BiTaO4(010) [#8], slab thickness = 5.9 Å
functional: DFT (PBEsol)
surface energy: 0.53 J/m²

Pt2Cu5 [C2/c], (001) surface, 13.6 Å film
functional: MEAM (force field)
surface energy: 1.87 J/m²

ZrSnO4 [I-4m2], (100) surface, 5.9 Å film
functional: r2SCAN meta-GGA
surface energy: 1.06 J/m²

LuTeH(11-20) [#187], slab thickness = 9.6 Å
functional: HSE06 hybrid DFT
surface energy: 0.77 J/m²

SrPdAl3(100) [#107], slab thickness = 10.8 Å
functional: r²SCAN+rVV10
surface energy: 1.24 J/m²

Ti2PdCu2(110) [#129], slab thickness = 6.7 Å
functional: HSEsol
remark: doubtful: it includes the strain energy of another functional's geometry
surface energy: 2.02 J/m²

Na3GaI4 [I4/mmm], (100) surface, 16.0 Å film
functional: r2SCAN meta-GGA
surface energy: 0.12 J/m²

Y2PtIn [P4/mmm], (110) surface, 5.0 Å film
functional: r2SCAN meta-GGA
surface energy: 0.97 J/m²

Ca4Ga2Al(10-11) [#166], slab thickness = 4.4 Å
functional: DFT (PBEsol)
surface energy: 0.77 J/m²

PtNiCu6(010) [#12], slab thickness = 9.1 Å
functional: SOGGA
remark: doubtful: it includes the strain energy of another functional's geometry
surface energy: 2.09 J/m²

Ta4Nb5(10-10) [#164], slab thickness = 4.0 Å
functional: DFT (PBEsol)
surface energy: 2.76 J/m²

CoNi4(001) [#87], slab thickness = 3.5 Å
functional: HSE06 hybrid DFT
remark: doubtful: it includes the strain energy of another functional's geometry
surface energy: 1.70 J/m²